Simulation summary

Task: estimate the r2SCAN+rVV10 result for Tl2Ca2US6 [C2/m].
Answer: electron density of states mass 24 m_e, effective density of conduction states at 300 K 3e+21 per cm³, distance to the next conduction band 0.21 eV, hole mass 1.4 m_e, hole density of states mass 3.1 m_e and effective density of valence states at 300 K 1.3e+20 per cm³

Q: What does r2SCAN+rVV10 give for C8H4O4Zn [P21/c]?
A: The energy above hull is 192 meV/atom, the cohesive energy is 5.47 eV/atom and the density is 2.17 g/cm³.

Q: What does r²SCAN give for Li2Sc2Pd2PbSn [P-4m2]?
A: The calculated least direct gap with spin-orbit coupling is 0.51 eV.

Q: What does r2SCAN+U give for CsBaCr3F12 [C2/c]?
A: The electron mass (along b) is 13 m_e and the electron mass (along a) is 14 m_e.

Task: estimate the r2SCAN+rVV10 result for Rb2TlGaBr4 [P2/m].
Answer: mean Bader basin volume (Rb) 29.0 Å³, mean Bader basin volume (Tl) 33.0 Å³, mean Bader basin volume (Ga) 26.5 Å³ and mean Bader basin volume (Br) 43.4 Å³

Task: estimate the r²SCAN result for TbAuIn [P-62m].
Answer: states at the Fermi level per eV per atom of its element (Tb 5d) 0.53, states at the Fermi level per eV per atom of its element (Au 5d) 0.054, states at the Fermi level per eV per atom of its element (In 5s) 0.022 and states at the Fermi level per eV per atom of its element (In 5p) 0.27

Q: What does r2SCAN+U give for Li2CoSi2O6 [Fdd2]?
A: The field gradient Vzz (Li) is -0.154 ×10²¹ V/m², the field gradient's asymmetry (Li) is 0.24, the quadrupole coupling size (Li) is 0.148 MHz, the highest NQR line (Li) is 0.075 MHz, the field gradient Vzz (Co) is -1.51 ×10²¹ V/m² and the field gradient's asymmetry (Co) is 0.01.

Q: What does r2SCAN shifted to the HSE06 gap+SOC give for FrTlI2 [R-3m]?
A: The onset of direct absorption at 1 per μm is 3.52 eV, the calculated onset above band gap is 0.20 eV, the onset of direct absorption at 10 per μm is 3.82 eV, the direct absorption at 589 nm is 0.00 per μm and the efficiency of an ideal solar cell 0.5 μm thick by direct absorption is 1.2 %.

Task: estimate the r2SCAN+U result for BaSrYWO6 [P2].
Answer: effective density of valence states at 300 K 2.6e+20 per cm³, distance to the next valence band of its spin 0.00 eV and distance to the valence top of the other spin 2.32 eV

Q: What does r²SCAN give for Sc2Pd2Ga3 [C2/m]?
A: The bulk modulus is 117 GPa.

Q: What does r2SCAN shifted to the HSE06 gap+SOC give for iridium trifluoride (IrF3) [Fd-3m]?
A: The refractive index at long wavelengths is 1.72, the electronic permittivity is 2.95, the refractive index at 589 nm is 1.77, the Abbe number is 17, the onset of direct absorption at 1 per μm is 3.37 eV and the calculated onset above band gap is 0.21 eV.

Q: What does GW (G0W0@r2SCAN) give for Ca2Al2O5 [Fmmm]?
A: The calculated least direct gap is 6.29 eV, the quasiparticle weight at valence top is 0.80 and the quasiparticle weight at conduction bottom is 0.86.

Task: estimate the r2SCAN+U result for CsV2P5O16 [Pc].
Answer: hole mass (along c) 5.4 m_e and hole mass (along b) 27 m_e

Q: What does r2SCAN+rVV10 give for (C2H5N4)(NO3) [Cc]?
A: The mean Bader basin volume (C) is 8.6 Å³, the mean Bader basin volume (H) is 3.3 Å³, the mean Bader basin volume (O) is 15.6 Å³ and the mean Bader basin volume (N) is 11.4 Å³.

Q: What does r2SCAN+rVV10 give for BaPdAs [P-6m2]?
A: The permittivity at 633 nm (ε1) is 4.4 and the permittivity at 633 nm (ε2) is 14.

Task: estimate the r2SCAN+rVV10 result for GaCl2F [Pnna].
Answer: distance to the next valence band 0.00 eV